Calculated properties

According to harmonic transition-state theory on RPBE//rev-vdW-DF2, the reaction Mo(CH3C(CH2)(CH3)N)((CH3)3CN)(N(CH3)2)2* → Mo((CH3)3CN)(N(CH3)2)2* + CH3C(CH2)(CH3)N* on Mo(111) (remark: further bonds break past the saddle) has a log10(k1/s⁻¹), forward step, T = 200 °C of 12.3, a log10(k1/s⁻¹), forward step, T = 300 °C of 12.4, a log10(k1/s⁻¹), forward step, T = 400 °C of 12.5 and a log10 kb (s⁻¹ per site, unit coverages) at 300 °C of -9.9.
At the r²SCAN+rVV10//rev-vdW-DF2 level, the elementary step cyclo[C(CH₂CH₂)CH(O)CHCHCHCH]* → cyclo[C(CH₂CH)CH(O)CHCHCHCH]* + H* on the Ru(10-11) surface (remark: not checked against measurements) shows a reaction energy with each species adsorbed separately of -0.40 eV.
At the r²SCAN+rVV10 + harmonic transition-state theory on rescaled r²SCAN geometries and vibrations level, B migration by the interstitial mechanism in Al3Sc (space group Pm-3m) (under 1 bar each of B2H6 and H2, as if the solution stayed dilute and no compound formed) (remark: not checked against measurements; beyond the dilute limit, so only a formal value) shows a base-10 logarithm of the permeability in atoms per meter per second at 800 °C of 13.3.
According to optB88-vdW//r²SCAN+rVV10, the reaction C8H17S* + H* → OctSH at a full inhibitor layer of 1-octanethiol (bound by OctSH + OH* → C8H17S* + H2O; 4.5 per nm²) on amorphous Al₂O₃ with 7.2 OH/nm² (1.11 nm² supercell) (remark: r2SCAN+rVV10 missed its lab check on layers' densities and losses; one patch of a glass that a learned potential made; the slab has a lower form) has a reaction energy with products adsorbed of 0.64 eV, a reaction energy including product desorption of 2.25 eV and a desorption energy E_des of the gas-phase product of 1.61 eV.
At the LC-ωPBE-D3(BJ)/SMD//B3LYP-D4 level, the aqueous cleavage of the Si-O bond of Si(CH2Cl)(OH)2-OSiH3 (a cluster model of a low-k film or a silane's monolayer) by F⁻ (3 further explicit waters, etchant at 1 mol/L, associative path) (remark: this method missed its lab check) shows an overall free-energy barrier ΔG‡ (25 °C, largest climb from the reactants or any earlier minimum) of 73.9 kJ mol⁻¹ and a lg(k/s⁻¹) per bond from Eyring theory at 25 °C and c(etchant) = 1 mol/L of -0.2.
According to r²SCAN+rVV10, the reaction O-H* + hexyne → O-(hexyne·H)* (hexyne = 3-hexyne) on amorphous WO3 with 4.1 OH per nm² (a model of tungsten's native oxide) (1.46 nm² cell) (remark: one patch of a glass that a learned potential made) has a H–C separation at the saddle point for the bond that forms of 1.15 Å, a C–O separation at the saddle point for the bond that forms of 2.92 Å, a dTS(O–H) of the bond cleaved in the reaction of 1.81 Å, a lower bound on the imaginary frequency of the transition state of 71 cm⁻¹ and a zero-point energy correction to the transition-state energy relative to the separated reactants of -0.06 eV.
According to PBEsol + defect scattering theory, NiAl (space group Pm-3m) (remark: not checked against measurements) has a Δρ0 per at.% excess Ni, Ni_Al antisite-compensated, dilute limit of 3.58 μΩ·cm and a residual resistivity per at.% excess Al in the dilute limit, with Ni vacancies as the compensating defect of 7.84 μΩ·cm.
According to harmonic transition-state theory on rev-vdW-DF2, scission of chemisorbed CH₃CH₂CH₂CH₃ into adsorbed CH₃CH₂CH₂CH₂ and adsorbed H on CsCl-type RuSi(110) with Ru/Si termination (remark: this method missed its lab check on barriers) has a log10(k1/s⁻¹), forward step, T = 200 °C of 2.1, a log10(k1/s⁻¹), forward step, T = 300 °C of 3.8, a log10(k1/s⁻¹), forward step, T = 400 °C of 5.0, a log10 kb (s⁻¹ per site, unit coverages) at 300 °C of 8.1 and a base-10 logarithm of the reactive sticking coefficient at 300 °C of -8.1.
According to HSE06 hybrid DFT, a Si dangling bond (backed by three Si, a centre of the Pb family) near the interface of SiO2 on Si(001) (model 2) (1.1 Å into the Si from interface 1) (remark: one site in one model; this method missed its lab check) has a Fermi contact coupling of 29Si at the atom carrying the most spin, charge state 0 of -230.9 MHz.
At the HSE06 ΔSCF on r²SCAN+rVV10 geometries level, a surface N atom (bonded to 2 Si, and to C of the adsorbate; 2.5 Å below the adsorbate-free surface's top heavy atom) beside reacted C2H4 (inserted into a surface Si-N bond) on amorphous Si₃N₄ surface with 4.3 NH₂ and 4.3 NH groups per nm² (coverage = 0.86/nm2) (remark: its lab check passed, but had no case like this; one small patch, and a learned potential made the glass; the surface is metastable, as it has a lower form; other products may be lower) shows a N 1s core ionization energy (relative to the vacuum level of the surface with no adsorbate, calibrated using one experimental peak) of 401.34 eV and a N 1s CLS relative to the substrate component of 0.26 eV.
According to HSE06 hybrid DFT, an O substitutional on C next to an As substitutional on Si in 4H-SiC (4H polytype, charge +2, spin 1/2, on the hexagonal site of C and the quasi-cubic site of Si, about Cs symmetry, nucleus: O with 3 Si at 1.84 to 1.85 Å, part of the defect, 2.56 Å from the atom with the most spin) has a ¹⁷O isotropic hyperfine coupling constant of -108 MHz, an anisotropic ¹⁷O hyperfine coupling constant b (A∥ = a + 2b) of -14.1 MHz, a ¹⁷O nuclear quadrupole coupling e²Qq/h of 6.04 MHz, an electric field gradient asymmetry parameter of 0.06, a Voronoi atomic spin population ρ of 0.110 electrons and a s-orbital spin population in the atom's PAW sphere of 0.012 electrons.
At the r2SCAN meta-GGA level, wurtzite AlN co-doped with Mg (12.5% of cation sites) and Ge (12.5% of cation sites) (unstressed, disorder represented by a single Al₃₆Mg₆Ge₆N₄₈ quasirandom cell) shows a clamped static relative permittivity perpendicular to the c axis of 8.18 and a static relative permittivity εr along c at constant strain of 9.48.
According to B2GP-PLYP-D3(BJ)//ωB97X-D3(BJ), gaseous RuCl2(CO)2 (name: dicarbonyldichlororuthenium) (remark: not checked against measurements; a ground state's spin is unsure) has a first adiabatic ionization energy of 9.41 eV.
According to r2SCAN meta-GGA, In at the Cu(111)/TaN(0001) coincidence interface with N-terminated WC-type TaN (1 solute per 0.66 nm², 4:3 surface unit cell match, twist angle 30°, TaN strain -0.6% and -0.6%) (remark: not checked against measurements; an idealized interface, with no sites tried inside the TaN; the fracture surfaces are metastable) has a free-surface segregation energy of a substitutional solute in bulk copper, segregated to the TaN fracture surface (negative if bound) of -1.46 eV.
According to r2SCAN meta-GGA, O interstitial in amorphous Ga-Zn-O (Ga:Zn = 1:5) (charge -1, with O bonded to Zn at 1.89 Å, Zn at 2.04 Å, Zn at 2.05 Å, Zn at 2.26 Å) (remark: a learned potential made the glass) has an AIM charge q(O) of that atom of -1.15 e.
According to HSE06 on r²SCAN geometries, a Ga atom (bonded to 4 O; to 5 O without the defect; 2.16 Å from the defect) at an O vacancy (charge +2; the missing O was bonded to 4 In and 1 Ga; nearest metals Ga at 2.2 Å, In at 2.2 Å, In at 2.4 Å, In at 2.5 Å and In at 2.6 Å) in amorphous In-Ga mixed oxide with a molar In-to-Ga ratio of 3:1 (remark: such values missed their lab check; a learned potential made the glass; includes a lasting rearrangement of the glass) has a C_Q (e²qQ/h) of ⁷¹Ga of 26.2 MHz.
At the PBEsol on r²SCAN+rVV10 geometries level, a vacuum-separated ZrO₂ (001) slab containing 6 cation planes and constructed from the non-centrosymmetric orthorhombic structure (space group Pca2_1) (2 NH₃ added per 27 Å² cell on each of the two surfaces, polar c axis, (+) and (−) faces those of the as-cut slab) (remark: not checked against measurements; the film left that phase as it relaxed, and what it became depends on the search; rough, as the bare film leaves this phase) shows a binding energy per adsorbed NH₃ relative to the pristine film (negative for favorable binding) of -0.965 eV.
At the r2SCAN meta-GGA level, C segregated at the Σ9 (221)[1-10] symmetric tilt grain boundary in fcc Rh (area per solute atom of 0.87 nm²) (remark: this method missed its lab check) shows a solute trapping energy at the most stable trap site relative to an interstitial site in bulk Rh, negative if trapped of -0.65 eV.
According to r²SCAN ΔSCF, a Ga atom (with a share of the trapped electrons; neighbours O at 1.88, 1.93 and 1.94 Å; nearest metal Ga at 2.47 Å; 2.36 Å from the defect) at interstitial H (charge -1; as a hydroxyl; nearest metals Ga at 2.4 Å, Ga at 2.4 Å, Zn at 2.9 Å, Ga at 2.9 Å and Ga at 3.3 Å) in amorphous Ga-Zn oxide (Ga:Zn = 5:1) (remark: not checked against measurements; a learned potential made the glass; metals trap two of the electrons, and in HSE06 such forms are almost never as stable as charge +1; without the cell's charged background, about 0.2 eV higher per unit of positive charge) has a Ga 2p XPS binding energy shift vs. the mean over Ga atoms in the defect-free film of -0.25 eV.
According to DD-r²SCAN, interstitial C in diamond-cubic Ge (space group Fd-3m) (net spin 0 μB at charge 0 and 1 μB at charge -1) (remark: the spin is unsure; a lower electronic state was found; the carrier changes its orbital on the way; one vibration describes it poorly; such barriers missed their lab check, and real ones can be far lower) has a ΔEb for hole capture, q = -1 (classical, from potential energy curves along the configuration coordinate) of 0.16 eV.
According to binary-encounter-Bethe (BEB) theory on Hartree-Fock orbitals with an ωB97M-V threshold, gaseous Sr(C5Me5)2 (name: bis(pentamethylcyclopentadienyl)strontium) (remark: not checked against measurements) has a total ionization cross section at an incident electron energy of 50 eV of 50.0 Å², a total ionization cross section at an incident electron energy of 70 eV of 52.3 Å², a total ionization cross section at an incident electron energy of 100 eV of 50.5 Å², a total ionization cross section at an incident electron energy of 200 eV of 39.5 Å², a total ionization cross section at an incident electron energy of 500 eV of 22.9 Å² and a total ionization cross section at an incident electron energy of 1000 eV of 13.8 Å².
According to r2SCAN meta-GGA, ZnO (P63mc) with Hf on 1.39% of the Zn sites (5.9×10²⁰ cm⁻³) (periodic array of neutral dopants, at the undoped r2SCAN lattice, site symmetry 3m) (remark: not checked against measurements) has a mean Hf nearest-neighbour bond length of 1.961 Å, a shortest nearest-neighbour bond length at the hafnium atom of 1.960 Å, a maximum nearest-neighbour distance of Hf of 1.965 Å, an off-site displacement of the hafnium atom of 0.10 Å and a mean NN distance dNN of the replaced atom (undoped host) of 1.973 Å.
According to LAK + Boltzmann transport with a constant mean free path, KAu₄In₆ (space group P-6m2) (after r2SCAN structural relaxation) (remark: the same calculation in r2SCAN missed its lab check) has an ordinary RH (B ∥ a, B → 0, 295 K) of 1.65 ×10⁻¹⁰ m³/C, a normal Hall coefficient at 295 K in a weak magnetic field parallel to c (negative for n-type conduction) of 6.39 ×10⁻¹⁰ m³/C and a direction-averaged ordinary low-field Hall coefficient RH at 295 K (negative for electrons) of 3.23 ×10⁻¹⁰ m³/C.
According to ωB97M-V//ωB97X-D3(BJ), the fragmentation pathway [WFCl₂]⁺ → WFCl + [Cl]⁺ (gas phase) (remark: not checked against measurements; includes a large, rough spin-orbit shift; a ground state's spin is unsure) has a 0 K dissociation energy of 8.72 eV.